Calculations on SiC (P3m1) (applied [11-20]–[0001] shear of +2.25%) with mBJ yield an optical transition energy (median) of 8.416 eV. Calculations on ordered Si1.5Ge0.5C3 (Cm) (+2.4% [100] uniaxial strain) with DFT-PBEsol yield an optical transition energy (median) of 6.607 eV, an elastic strain energy of 9.177 meV per atom and an axial stress under uniaxial loading (tensile positive) of 12.34 GPa. Calculations on HgCN2 (P21/c) (-0.5% biaxial strain in the (001) plane) with rev-vdW-DF2 yield an optical transition energy (median) of 5.892 eV, an elastic strain energy of 0.262 meV per atom and a mean biaxial stress (tension positive) of -0.406 GPa. With HSE06+D3(BJ), we obtain for CuF3 (copper fluoride) (C2/m) (applied [010]–[001] shear of +4.5%) (remark: doubtful: the result may have an error that comes from the set-up or the analysis) an optical transition energy (median) of 5.816 eV. Calculations on CoPS (Pmn21) with HSE06+BSE yield an optical transition energy (median) of 3.930 eV. With DFT (r2SCAN), we obtain for ScAlO3 perovskite (Pnma) an optical transition energy (median) of 8.999 eV. With r2SCAN+rVV10, we obtain for Sn3HfS3Se5 (P3m1) ((0001)-plane biaxial strain: +1%) an optical transition energy (median) of 4.822 eV, an elastic strain energy of 2.174 meV per atom and a mean biaxial stress (tension positive) of 1.418 GPa. Calculations on LiNbCoAl (F-43m) (-1.6% uniaxial strain along [110]) with DFT (r2SCAN) yield an optical transition energy (median) of 2.344 eV, an elastic strain energy of 2.578 meV per atom and an axial stress under uniaxial loading (tensile positive) of -4.235 GPa.